formula	space group	system	theory	remark	result
SiH3SiH2 on Cl-precovered Rh(111) (6.0 Cl/nm²)	-	cell cross-section 1.01 nm^2	rev-vdW-DF2	a bond is so stretched that an adsorbate may be little more than its pieces; an adsorbed state may be short-lived	sum of net atomic Bader charges over the adsorbate 1.77 e; Δφ on adsorption 0.11 eV; highest-frequency harmonic mode of the adsorbate 2173 cm⁻¹
Si32P4O74 model of phosphosilicate glass with one phosphorus atom per eight silicon atoms	-	reaction P=O + H2O → P(OH)-OH of one molecule with one P=O bond, at one 1.46 Å bond picked as typical, with the attacked P bonded to 4 O, and the double bond's O to 1 P	r2SCAN+rVV10	barely checked against measurements; the glass is a bond-switching model; probably about 0.2 eV too low, to judge by coupled cluster on molecules	transition state energy E_TS (referenced to the free gas and pristine glass) 1.02 eV; barrier to reaction from the molecule's energetically most favourable state beside the bond 1.63 eV
amorphous InGaZnO4	-	O atom (bonded to 4 In; 3.58 Å from the defect) at interstitial H (charge -1; as a hydroxyl; nearest metals Ga at 2.3 Å, In at 2.4 Å, Ga at 2.4 Å, Ga at 2.6 Å and In at 3.0 Å)	HSE06 on r2SCAN geometries	such values missed their lab check; a learned potential made the glass; metals trap two of the electrons, and in HSE06 such forms are almost never as stable as charge +1; includes a lasting rearrangement of the glass	¹⁷O C_Q -1.95 MHz
Ce-doped polar orthorhombic (Pca2_1) HfO2 with Ce on 12.5% of cation sites, the dopants filling adjacent cation planes normal to the polar phase's c axis in turn	-	Hf28Ce4O64 supercell, cell shape and volume relaxed to zero stress	HSE06	not checked against measurements	calculated electronic band gap (counting any defect levels) 4.00 eV
clean AlN(10-10) slab	-	O atom (in ClMoO2; bonded to Mo, and to Al of the surface) of reacted MoO2Cl2 (split into ClMoO2 (on Al and N) and Cl (on Al)), at a coverage of 1.08/nm²	r2SCAN on r2SCAN+rVV10 geometries	other products may be lower	ground-state QTAIM charge of O -1.22 e; QTAIM charge of O in the presence of the core hole, including the hole's charge -0.77 e; increase in the adsorbate's Bader electron population with the core hole (an overestimate of the charge transfer) 0.41
amorphous Al2O3 with 7.2×10¹⁴ OH/cm²	-	reaction Mo(CO)6 → Mo(CO)5* + CO at a full inhibitor layer of trichloro(propyl)silane (bound by Si(nPr)Cl3 + H* → SiC3H7Cl2* + HCl; 2.7 per nm²), lateral cell area 1.11 nm², under 10 Pa of gas	transition-state theory on ωB97M-V//r2SCAN+rVV10	not checked against measurements; a higher saddle may lie on the way; one patch of a glass that a learned potential made; the slab has a lower form; with estimated vibrations	log10 of the net rate per site in s⁻¹ at 150 °C, ignoring competing reactions -33.4; log10 of the net rate per site in s⁻¹ at 250 °C, ignoring competing reactions -27.1; log10 of the net rate per site in s⁻¹ at 350 °C, ignoring competing reactions -22.7
Mo	Im-3m	ruthenium impurity atom on the (110) facet, Ru incorporated in the step-edge row by replacing one Mo, Ru–Ru spacing 8.1 Å along the step, steps running along [1-11] between 11.5 Å terraces on non-reconstructed vicinal (5 4 -1)	PBEsol	-	height relative to the unrelaxed step edge -0.26 angstrom; lateral offset from the unrelaxed step edge toward the lower terrace -0.14 angstrom; shortest Ru-Mo interatomic distance 2.47 angstrom
amorphous WO3 with 4.1 OH per nm² (a model of tungsten's native oxide)	-	tetraisopropoxohafnium adsorbed, 1.46 nm² cell	transition-state theory on rev-vdW-DF2//r2SCAN+rVV10	not checked against measurements; one patch of a glass that a learned potential made	activation energy for molecular desorption from the Arrhenius equation at 250 °C 1.83 eV; log10 k_des (k_des in s⁻¹) for desorption of the intact molecule at 150 °C 1.2; log10 k_des (k_des in s⁻¹) for desorption of the intact molecule at 250 °C 5.4; log10 k_des (k_des in s⁻¹) for desorption of the intact molecule at 350 °C 8.2; log10 k_des (k_des in s⁻¹) for desorption of the intact molecule at 450 °C 10.2
pristine copper (111) substrate	-	C atom (in C2H6N; bonded to 3 H and N; one of 2 alike) of the adsorbed product of the step SiMe3(NMe2) → SiMe3* + NMe2*, at a coverage of 1.14/nm²	r2SCAN on r2SCAN+rVV10 geometries	the product may have lower forms	ground-state QTAIM charge of C 0.33 e; QTAIM charge of C in the presence of the core hole, including the hole's charge -0.76 e; increase in the adsorbate's Bader electron population with the core hole (an overestimate of the charge transfer) 0.55
Ru	P63/mmc	C atoms randomly occupying interstitial sites, 6.2 defects per 100 lattice sites	LDA on PBEsol geometries	-	N(E_F) 0.77 states/(eV atom)
reaction Ir(SiH3)(CO)4(g) + e⁻ → Ir(SiH3)(CO)3⁻(g) + CO(g)	-	-	B2GP-PLYP-D3(BJ)//ωB97X-D3(BJ)	not checked against measurements	E_th (thermochemical, 0 K) -0.74 eV
4H-CSi	-	vacancy-mediated N diffusion on the C sublattice, path: the lowest for long-range travel within one plane, charge -1	PBEsol	a rival form or path lies close; not checked against measurements	pressure derivative of the migration barrier, dE_m/dP 3.7 Å3; strain derivative of the migration barrier for biaxial strain in the (001) plane (tensile positive) -266 meV/%; min. dE_m/dε over orientations (uniaxial stress ∥ [100], tensile ε > 0) -184 meV/%; maximum strain derivative of the migration barrier over orientations, uniaxial stress along [100] (tensile strain positive) -53 meV/%